Computed values

According to r²SCAN, the (0001) facet of Hf2BBi2 [P-3m1, #164] has a surface energy σ of 0.06 J m⁻².

At the r²SCAN level, the (130) surface of Y3CBi [Cmmm] shows a surface energy σ of 0.96 J m⁻².

According to r2SCAN+rVV10, the (102) facet of AgCuAl2Te4 [I-4, #82] has a surface energy σ of 0.52 J m⁻².

According to r²SCAN, the (201) facet of MgZnGaS3Cl [Pc, #7] (remark: perhaps lowered by a distortion) has a surface energy σ of 0.39 J m⁻².

According to r²SCAN, the (100) facet of Ti7MoN8 [Fm-3m, #225] has a surface energy σ of 1.42 J m⁻².

According to r2SCAN+rVV10, the (100) surface of Y3CTe [Pm-3m] (another cut) (remark: perhaps lowered by a distortion) has a surface energy σ of 0.80 J m⁻².

According to r2SCAN+rVV10, the (010) facet of EuMgHg10Se4S8 [P1, #1] has a surface energy σ of 0.34 J m⁻².

At the r²SCAN level, the (001) facet of Ti2Ag2Al [I4/mmm, #139] shows a surface energy σ of 0.96 J m⁻².

At the r2SCAN+rVV10 level, the (01-15) surface of GdCd7Zn8AsTe7Se8 [R3m] (remark: may be polar) shows a surface energy σ of 0.61 J m⁻².

According to r²SCAN, the (101) surface of ZnIr2S4 [Pnma] has a surface energy σ of 0.83 J m⁻².

At the r²SCAN level, the (10-11) facet of lanthanum phosphide [P63/mmc, #194] shows a surface energy σ of 0.89 J m⁻².

According to r²SCAN, the (101) surface of Na4Nb2S11 [C2] has a surface energy σ of 0.13 J m⁻².

According to r²SCAN, the (001) surface of Chevrel-phase MgMo3Se4 [P-1] has a surface energy σ of 0.60 J m⁻².

According to r²SCAN, the (110) facet of copper metavanadate [Pbam, #55] has a surface energy σ of 0.44 J m⁻².

According to r2SCAN+rVV10, the (10-12) surface of AgIn(CO3)2 [P63/m] has a surface energy σ of 0.67 J m⁻².

According to r²SCAN, the (102) facet of Ba10CuB5N12 [P42/m, #84] (remark: may be polar) has a surface energy σ of 0.75 J m⁻².